Calculated properties

Crystal & System & Functional & Remark & Desorption energy (E_des) of the etch product [eV] \\
\hline
alpha-AlF3 (01-12), 6-fold coordinated site & reaction Al(CH3CN)2* + 3 F* → Al vacancy + AlF3(CH3CN)2(g) at a top Al atom (originally bonded to 6 F), simulation cell with a 1.92 nm² cross-section parallel to the surface & HSE06-D3(BJ)//r2SCAN+rVV10 & not checked against measurements; a state may be metastable & 4.82 \\
MnCl2(10-14) & reaction Mn(C2H5)2* → Mn vacancy + Mn(C2H5)2(g) at a top Mn atom (originally bonded to 5 Cl), simulation cell with a 1.58 nm² cross-section parallel to the surface & r2SCAN+rVV10 & not checked against measurements; a state may be metastable & 2.09 \\
β-Ga2O3(010) slab with a fluorinated surface holding 11.6 F per nm² & reaction Ga(tfac)3* → Ga vacancy + Ga(tfac)3(g) (tfac = trifluoroacetylacetonate) at a top Ga atom (originally bonded to 3 F and 2 O), simulation cell with a 1.37 nm² cross-section parallel to the surface & ωB97M-V//r2SCAN+rVV10 & not checked against measurements; a state may be metastable; crowded by its periodic images; the surface is metastable, as it has a lower form & 3.63 \\
HfF4(100) with one added HfF4 unit & reaction Hf(HCOO)3* + F* → HfF(HCOO)3(g) at the added Hf atom (originally bonded to 6 F), simulation cell with a 1.52 nm² cross-section parallel to the surface & HSE06-D3(BJ)//r2SCAN+rVV10 & not checked against measurements & 3.43 \\